Within LAK on r2SCAN geometries, a Zn atom (bonded to 4 O at 1.88 to 2.03 Å) in amorphous multicomponent oxide with In, Ga and Zn cations in a mole ratio of 2:1:2 (no defects, quench #7) (remark: such values missed their lab check; a learned potential made the glass) is found to have a ⁶⁷Zn quadrupolar coupling constant C_Q of 19.0 MHz.
Within LAK on r2SCAN geometries, a Zn atom (bonded to 4 O; 2.39 Å from the defect) at an O vacancy holding one H (charge +1; as H on metal; the missing O was bonded to 1 Ga and 3 Zn; nearest metals Ga at 1.7 Å, Zn at 2.0 Å, Zn at 2.3 Å, Zn at 2.4 Å and Zn at 3.4 Å) in amorphous gallium zinc oxide with an atomic Ga:Zn ratio of 1:5 (remark: such values missed their lab check; a learned potential made the glass) is found to have a ⁶⁷Zn quadrupolar coupling constant C_Q of 30.6 MHz.
A Zn atom (bonded to 4 O; 2.49 Å from the defect) at interstitial H (charge -1; as a hydroxyl; nearest metals Zn at 2.0 Å, Zn at 2.3 Å, Zn at 2.5 Å, Zn at 2.5 Å and Zn at 2.8 Å) in amorphous indium zinc oxide with an atomic In:Zn ratio of 1:5 was studied in HSE06 on r2SCAN geometries (remark: such values missed their lab check; a learned potential made the glass; it may ionize in a larger cell; metals trap two of the electrons, and in HSE06 such forms are almost never as stable as charge +1), where its ⁶⁷Zn quadrupolar coupling constant C_Q equals 21.9 MHz.
Within r2SCAN meta-GGA, a Zn atom (bonded to 5 O; 2.70 Å from the defect) at an O vacancy holding one H (charge +1; as H on metal; the missing O was bonded to 2 In, 1 Ga and 1 Zn; nearest metals Ga at 1.7 Å, In at 2.2 Å, In at 2.3 Å, Zn at 2.7 Å and Ga at 3.2 Å) in amorphous multicomponent oxide with In, Ga and Zn cations in a mole ratio of 3:1:1 (remark: such values missed their lab check; a learned potential made the glass; includes a lasting rearrangement of the glass) is found to have a ⁶⁷Zn quadrupolar coupling constant C_Q of -25.6 MHz and an asymmetry parameter of the nuclear quadrupole interaction of 0.45.
A Zn atom (bonded to 4 O; 2.72 Å from the defect) at an O vacancy holding one H (charge +1; as H on metal; the missing O was bonded to 3 Zn; nearest metals Zn at 1.7 Å, Zn at 1.8 Å, Zn at 2.7 Å, Zn at 2.9 Å and Zn at 3.2 Å) in amorphous indium zinc oxide with an atomic In:Zn ratio of 1:2 was studied in LAK on r2SCAN geometries (remark: such values missed their lab check; a learned potential made the glass), where its ⁶⁷Zn quadrupolar coupling constant C_Q equals 31.1 MHz.
A Zn atom (bonded to 4 O; to 5 O without the defect; 3.09 Å from the defect) at an O vacancy (charge +2; the missing O was bonded to 1 In and 3 Zn; nearest metals Zn at 2.0 Å, Zn at 2.0 Å, In at 2.4 Å, Zn at 2.5 Å and Zn at 2.9 Å) in amorphous multicomponent oxide with In, Ga and Zn cations in a mole ratio of 1:3:6 was studied in r2SCAN meta-GGA (remark: such values missed their lab check; a learned potential made the glass), where its ⁶⁷Zn quadrupolar coupling constant C_Q equals 30.5 MHz and its asymmetry parameter of the nuclear quadrupole interaction equals 0.57.
A Zn atom (bonded to 4 O; 3.20 Å from the defect) at an O vacancy holding one H (charge +1; as H on metal; the missing O was bonded to 2 Ga and 1 Zn; nearest metals Ga at 1.7 Å, Zn at 2.2 Å, Ga at 2.9 Å, Ga at 3.0 Å and Zn at 3.3 Å) in amorphous In-Ga-Zn oxide (In:Ga:Zn = 1:2:1) was studied in r2SCAN meta-GGA (remark: such values missed their lab check; a learned potential made the glass; includes a lasting rearrangement of the glass), where its ⁶⁷Zn quadrupolar coupling constant C_Q equals -29.0 MHz and its asymmetry parameter of the nuclear quadrupole interaction equals 0.44.
Within HSE06 on r2SCAN geometries, a Zn atom (bonded to 4 O; 3.61 Å from the defect) at an O vacancy (charge +2; the missing O was bonded to 1 In and 3 Zn; nearest metals Zn at 2.1 Å, Zn at 2.1 Å, In at 2.5 Å, Zn at 2.8 Å and In at 3.3 Å) in amorphous indium zinc oxide with an atomic In:Zn ratio of 1:3 (remark: such values missed their lab check; a learned potential made the glass) is found to have a ⁶⁷Zn quadrupolar coupling constant C_Q of 26.6 MHz.
Within r2SCAN meta-GGA, a Zn atom (bonded to 4 O; 3.58 Å from the defect) at interstitial H (charge -1; as H on metal; nearest metals Zn at 1.6 Å, Ga at 1.8 Å, Zn at 2.9 Å, Ga at 3.0 Å and Ga at 3.3 Å) in amorphous multicomponent oxide with In, Ga and Zn cations in a mole ratio of 1:1:2 (remark: such values missed their lab check; a learned potential made the glass; usually not the lowest form at this charge; includes a lasting rearrangement of the glass) is found to have a ⁶⁷Zn quadrupolar coupling constant C_Q of 22.0 MHz and an asymmetry parameter of the nuclear quadrupole interaction of 0.71.
Within HSE06 on r2SCAN geometries, a Zn atom (bonded to 4 O; 2.83 Å from the defect) at interstitial H (charge -1; as H on metal; nearest metals Zn at 1.7 Å, Ga at 1.8 Å, Ga at 2.7 Å, Zn at 2.8 Å and Zn at 3.0 Å) in amorphous gallium zinc oxide with an atomic Ga:Zn ratio of 1:2 (remark: such values missed their lab check; a learned potential made the glass; usually not the lowest form at this charge; includes a lasting rearrangement of the glass) is found to have a ⁶⁷Zn quadrupolar coupling constant C_Q of -20.1 MHz.
Within LAK on r2SCAN geometries, a Zn atom (bonded to 4 O at 1.91 to 2.15 Å) in amorphous Ga-Zn oxide (Ga:Zn = 1:1) (defect-free, quenched sample 3) (remark: such values missed their lab check; a learned potential made the glass) is found to have a ⁶⁷Zn quadrupolar coupling constant C_Q of 27.1 MHz.
A Zn atom (bonded to 4 O; 2.91 Å from the defect) at an O vacancy with one H 3.6 Å away (charge -1; as H on metal; the missing O was bonded to 1 Ga and 3 Zn; the metals nearest to the vacant site are Zn at 1.2 Å, Ga at 1.6 Å, Zn at 2.4 Å, Ga at 3.0 Å and Ga at 3.5 Å) in amorphous In-Ga-Zn oxide (In:Ga:Zn = 1:3:2) was studied in r2SCAN meta-GGA (remark: such values missed their lab check; a learned potential made the glass; metals trap two of the electrons, and in HSE06 such forms are almost never as stable as charge +1), where its ⁶⁷Zn quadrupolar coupling constant C_Q equals 48.2 MHz and its asymmetry parameter of the nuclear quadrupole interaction equals 0.67.
Within LAK on r2SCAN geometries, a Zn atom (bonded to 4 O; 2.32 Å from the defect) at interstitial H (charge +1; as a hydroxyl; nearest metals Zn at 2.3 Å, Ga at 2.4 Å, Ga at 2.9 Å, Zn at 3.0 Å and Ga at 3.1 Å) in amorphous gallium zinc oxide with an atomic Ga:Zn ratio of 2:1 (remark: such values missed their lab check; a learned potential made the glass; includes a lasting rearrangement of the glass) is found to have a ⁶⁷Zn quadrupolar coupling constant C_Q of 10.6 MHz.
Within LAK on r2SCAN geometries, a Zn atom (bonded to 4 O; 3.80 Å from the defect) at an O vacancy holding one H (charge -1; as H on metal; the missing O was bonded to 4 In; nearest metals In at 2.0 Å, In at 2.2 Å, In at 2.3 Å, In at 2.6 Å and Zn at 3.5 Å) in amorphous In-Zn oxide (In:Zn = 2:1) (remark: such values missed their lab check; a learned potential made the glass; it may ionize in a larger cell; metals trap two of the electrons, and in HSE06 such forms are almost never as stable as charge +1) is found to have a ⁶⁷Zn quadrupolar coupling constant C_Q of 19.5 MHz.
A Zn atom (bonded to 4 O; 3.55 Å from the defect) at an O vacancy holding one H (charge -1; as H on metal; the missing O was bonded to 2 In and 2 Zn; nearest metals Zn at 1.5 Å, In at 1.7 Å, Zn at 2.1 Å, In at 2.5 Å and In at 3.5 Å) in amorphous multicomponent oxide with In, Ga and Zn cations in a mole ratio of 2:1:3 was studied in r2SCAN meta-GGA (remark: such values missed their lab check; a learned potential made the glass; it may ionize in a larger cell; metals trap two of the electrons, and in HSE06 such forms are almost never as stable as charge +1), where its ⁶⁷Zn quadrupolar coupling constant C_Q equals 26.3 MHz and its asymmetry parameter of the nuclear quadrupole interaction equals 0.77.
Within r2SCAN with semicore states, a Zn atom (bonded to 4 O at 1.90 to 2.15 Å) in amorphous multicomponent oxide with In, Ga and Zn cations in a mole ratio of 1:1:4 (no defects, quench #6) (remark: such values missed their lab check; a learned potential made the glass) is found to have a ⁶⁷Zn quadrupolar coupling constant C_Q of -30.6 MHz.